crystal; symmetry; system; functional; remark; result
single selenium atom on a perfect, unsupported hexagonal SiO₂ double layer; -; at the transition state for passing through; rev-vdW-DF2 on r2SCAN+rVV10 geometries; -; total magnetic moment 2 μB
vapor-phase V(SiH₃)₃ splitting into neutral V(SiH₃)₂ and SiH₃ fragments; -; -; B2GP-PLYP-D3(BJ)//ωB97X-D3(BJ); "not checked against measurements; spin-contaminated"; bond dissociation energy D_0 1.54 eV
pristine Ru(0001); -; Cl atom (bonded to Si) of intact adsorbed SiCl4, coverage 0.99 per nm²; RPBE ΔSCF on r2SCAN+rVV10 geometries; "its lab check passed, but had no case like this; at best metastable, as a reacted form is lower; a charge-transfer final state, so the main line may lie higher"; Cl 2p3/2 core-electron binding energy (CEBE) from E_F on a scale anchored to one measured line 200.61 eV
bare (111)-oriented Cu₂O surface; -; ordered monolayer of the carboxylic acid C11H5F17O2 (R-COOH → RCOO* + H*, R = 1H,1H,2H,2H-perfluorodecyl, H* on a surface anion); BEEF-vdW on rev-vdW-DF2 geometries; "this kind of calculation missed its lab check; a non-stoichiometric surface may be more stable; at one density or more, includes a rearrangement of the surface; at one density or more, protons moved, so the layer isn't quite the equation's product; at one density or more, the reference surface relaxed to a lower form"; most stable coverage by energy per molecule (among 1.61, 2.15 and 3.23) 3.23 molecules/nm²
ferroelectric orthorhombic hafnium dioxide; -; fluorine replacing oxygen (F_O), on the O site with 3 Hf neighbours at a mean 2.10 Å, net spin 1 μB at charge 0 and 0 μB at charge -1, in a metastable form at charge 0; r2SCAN; "one charge is never the lowest (negative U); from an extrapolated curve; such barriers missed their lab check, and real ones can be far lower"; "classical electron capture barrier at charge 0 from the configuration coordinate diagram 0.10 eV; Marcus electron-capture barrier, q = 0 0.11 eV"
α-cristobalite SiO2(101) with 4.9 NH2 per nm²; -; reaction N-H* + AlMe2(OiPr) → N-AlMe(OiPr)* + CH4 (first ligand exchange), 1.63 nm² cell; r2SCAN+rVV10; the surface is metastable, as it has a lower form; d(Al-N) of the new bond, product 1.82 Å
amorphous 2:2:1 indium-gallium-zinc oxide; -; In atom (bonded to 5 O at 2.06 to 2.24 Å), defect-free, quenched sample 2; HSE06 on r2SCAN geometries; "such values missed their lab check, which had only other elements; a learned potential made the glass"; ¹¹⁵In nuclear quadrupole coupling constant (C_Q) 253 MHz
AlMe2Cl adsorbed on Si(110), with one H on each top Si atom; -; coverage 0.80 per nm², intact; RPBE-D3//r2SCAN+rVV10; not checked against measurements; adsorption energy relative to ½ [AlMe2Cl]2 0.12 eV
anatase titania; -; iridium replacing titanium (Ir_Ti); r2SCAN with HSE06 band edges; "spin-orbit coupling matters here, and is left out; less sure for a partly filled d or f shell; the host's gap is unsure"; "(+/0) thermodynamic transition level above the valence band edge 2.14 eV; (+/0) thermodynamic transition level below the conduction band edge 1.49 eV; (0/−) thermodynamic transition level above the valence band edge 2.64 eV; (0/−) thermodynamic transition level below the conduction band edge 0.99 eV"
AlHBr₂(ads) → AlHBr(ads) + Br(ads) on the W(110) surface; -; -; harmonic transition-state theory on r2SCAN+rVV10//rev-vdW-DF2; "the same calculation in rev-vdW-DF2 missed its lab check on barriers; the saddle is mainly another motion than the bond's breaking"; "log10 of the forward rate constant in s⁻¹ at 200 °C 11.4; log10 of the forward rate constant in s⁻¹ at 300 °C 11.5; log10 of the forward rate constant in s⁻¹ at 400 °C 11.6; log10 k_b (s⁻¹ per site, unit coverages) at 300 °C 5.1; log10 of the reaction probability per gas-surface collision at 300 °C 0.0"
wurtzite ZnO; P63mc; interstitial H, charge +1, no free-carrier scattering, 1e20 defects/cm³, 300 K, relaxation-time approximation; HSE06 (partly with r2SCAN force constants) + T-matrix and Boltzmann transport; "the same calculation in r2SCAN missed its lab check on dopants that give free carriers; the defect's scattering is probably a little low; rough, as an atom is too loosely held to be harmonic"; "frequency below which phonons carry 50% of the heat 2.3 THz; phonon mean free path Λ corresponding to a normalized cumulative thermal conductivity of 50% 83 nm"
SiH₂CH₃* on the Si-terminated RhSi(011) surface (MnP structure type, axes b < a < c); -; -; RPBE//rev-vdW-DF2; the same calculation in rev-vdW-DF2 missed its lab check; formation energy relative to CH₄(g), SiH₄(g) and H₂(g) -0.24 eV
gaseous HfCl4(NHMe2); -; name: tetrachloro(dimethylamine)hafnium; binary-encounter-Bethe (BEB) theory on Hartree-Fock orbitals with an ωB97M-V threshold; "not checked against measurements; Hartree-Fock's electronic state may differ from DFT's"; "maximum total ionisation cross section by electron impact 23.1 Å²; energy of the electron-impact ionisation cross-section maximum 74 eV"
the aqueous cleavage of the Si-Ge bond of SiH2(GeH3)-GeH3 (a cluster model of SiGe) by HF2⁻ with NH4⁺; -; 3 further explicit waters, etchant at 1 mol/L, its parts already together, associative path; ωB97M-V/C-PCM//B3LYP-D4; this method missed its lab check; "Gibbs free energy of the reactant complex relative to the separated reactants at 25 °C 49.6 kJ mol⁻¹; ΔG(separated reactants → TS1) for Si-F formation with 2 H transfers at 25 °C 84.0 kJ mol⁻¹; Gibbs free energy at 25 °C of adduct intermediate Int1 referenced to the infinitely separated reactants 65.0 kJ mol⁻¹; Gibbs free energy of the second intermediate (bond cleaved, new group on the central atom) relative to the separated reactants at 25 °C 93.0 kJ mol⁻¹; relative Gibbs energy of IM3 at 25 °C (bond broken, new group bound to the center, separated reactants = 0) 85.9 kJ mol⁻¹; ΔG_PC relative to isolated reactants (T = 25 °C) -40.6 kJ mol⁻¹"
Sn-doped antipolar orthorhombic Pbca ZrO₂ with 37.5% of the cation sites occupied by Sn; -; stress-free, one quasi-random Zr20Sn12O64 cell; PBEsol; "not checked against measurements; the monoclinic phase is strongly distorted"; ΔE vs. monoclinic (P2_1/c) 51.1 meV per formula unit
InGaZnO₄ in the amorphous phase; -; "O atom (neighbours Ga at 1.85 Å (which has 4 O), In at 2.19 Å (6 O), In at 2.23 Å (6 O), In at 2.63 Å (6 O); 3.93 Å from the defect) at an O vacancy (charge +2; the missing O was bonded to 2 Ga and 1 Zn; nearest metals Ga at 2.3 Å, Zn at 2.4 Å, Ga at 2.4 Å, Ga at 3.1 Å and In at 3.5 Å), 1 eV broadening, energy scale calibrated to ZnO's measured peak"; r2SCAN with half a core hole; "such values missed their lab check; a learned potential made the glass"; "O K-edge absorption onset at a cross section of 0.25 Mb 531.89 eV; normalized first moment of the O K-edge XAS spectrum over 528–548 eV 538.53 eV; O K-edge XANES peak energy (peak 1 of 5) 533.7 eV; hν at the 2nd of 5 O K-edge absorption maxima 536.1 eV; energy of the 3rd of 5 peaks in the O K-edge XAS spectrum 539.0 eV; location of the 4th of 5 maxima in the O K-edge absorption cross-section 541.0 eV"
gaseous [(GaBr3)2]⁺; -; doublet, cation of: gallium tribromide dimer; ωB97X-D3(BJ); -; "ZPE correction 0.186 eV; lowest harmonic frequency 44 cm-1; harmonic wavenumber of the highest-frequency mode 385 cm-1"
free pair of neutral krypton and rhenium atoms; -; lowest electronic state found, relative to the separate atoms; scalar-relativistic r2SCAN; not checked against measurements; "interaction energy at a separation of 0.8 Å 567.1 eV; interaction energy at a separation of 0.9 Å 353.3 eV; interaction energy at a separation of 1 Å 224.1 eV"
trivalent silicon defect bonded to three Si atoms near the interface of HfO₂/SiO₂ on Si(001); -; 0.6 Å into the Si from interface 4, the lower (001) face of Si against SiO2, total charge 0, reaction: Si• + H2O → Si-OH + H; HISS; "one path at one site in one model; the released atom ends up bonded, not free; not checked against measurements"; "E_TS − E_IS 1.36 eV; reverse reaction barrier 1.03 eV; energy change of the reaction (products minus reactants) 0.32 eV"
the Cu vacancy on Al-terminated D513 Cu2Al3(0001); -; top atoms shifted to the lowest form found in the cut's own cell; RPBE + transition-state theory with r2SCAN vibrations; "the same calculation in r2SCAN missed its lab check on pure metals' adatoms; its lowest form is Al vacancy plus Al on Cu's site; a lower path may exist; this form of the face wouldn't be stable in equilibrium; an unusually large prefactor, for which the harmonic approximation is untested"; "decimal logarithm of the defect diffusivity in cm²/s at 300 °C -11.8; common logarithm of the surface mass-transport product δD (cm³/s) in stoichiometric material at 100 °C -32.7; common logarithm of the surface mass-transport product δD (cm³/s) in stoichiometric material at 300 °C -23.8; common logarithm of the surface mass-transport product δD (cm³/s) in stoichiometric material at 400 °C -21.4"
CH₂CHCHCH₂(a) → CH₂CHCHCH(a) + H(a) on the Si-terminated (111) face of TiSi₂, Strukturbericht C54; -; -; RPBE//rev-vdW-DF2; -; "energy barrier for the surface reaction from the adsorbed initial state 1.12 eV; apparent activation energy relative to the gas-phase reactant 0.72 eV"
primitive tetragonal Rh₄YB₄; -; r2SCAN structure; r2SCAN + SOC; -; average carrier speed at the Fermi level 3.79 ×10⁵ m/s
amorphous In-Ga oxide (In:Ga = 2:1); -; "O atom (bonded to 2 In and 1 Ga; 2.80 Å from the defect) at interstitial H (charge -1; as H on metal; nearest metals In at 1.9 Å, In at 1.9 Å, In at 2.8 Å, In at 3.0 Å and In at 3.3 Å)"; r2SCAN; "not checked against measurements; a learned potential made the glass; usually not the lowest form at this charge; includes a lasting rearrangement of the glass; without the cell's charged background, about 0.2 eV higher per unit of positive charge; with the core hole its sign may differ"; "O 1s XPS binding energy shift (initial-state approximation) referenced to the mean of all O sites in the defect-free film -0.34 eV; O 1s binding energy shift without final-state effects, relative to the same atom in the absence of the defect -0.09 eV"
free pair of neutral technetium and tellurium atoms; -; lowest electronic state found, classical scattering by the repulsive part of the potential, by centre-of-mass energy; scalar-relativistic MP2; "not checked against measurements; less sure, as one determinant describes the pair poorly"; "diffusion cross section at 100 eV 5.42 Å²; diffusion cross section at 300 eV 3.48 Å²; diffusion cross section at 1000 eV 1.93 Å²; diffusion cross section at 3000 eV 1.05 Å²"